DFT results

crystal & symmetry & theory & remark & bulk over shear modulus & longitudinal sound speed [km/s] & transverse sound speed [km/s] & mean sound speed [km/s] & Debye temperature [K] & minimum lattice thermal conductivity [W/(m K)] \\
\hline
MgAg2Bi & P4/mmm & r2SCAN & metallic, and in good metals electrons carry most of the heat & 4.72 & 3.11 & 1.27 & 1.43 & 154 & 0.41 \\
AuCaSr$_{2}$ & Cmcm & r2SCAN & metallic, and in good metals electrons carry most of the heat & 3.11 & 2.54 & 1.21 & 1.36 & 119 & 0.24 \\